Computed values

When Ti₄C₂ON [R3̄m, rhombohedral] is calculated with Meep, on r2SCAN, the wire-grid polarization extinction ratio (PER) at 365 nm is 24.6 dB and the TM transmittance of the wire grid at 365 nm is 66 %. When Pr₄W₈Si₈C₃ [P4/mmm, tetragonal] is calculated with Meep, on r2SCAN, the wire-grid polarization extinction ratio (PER) at 365 nm is 37.1 dB and the TM transmittance of the wire grid at 365 nm is 64 %. When Li2In2AlGe2As [Cc] is calculated with Meep, on r2SCAN with the gap of HSE06, the wire-grid polarization extinction ratio (PER) at 365 nm is 61.8 dB and the TM transmittance of the wire grid at 365 nm is 57 %.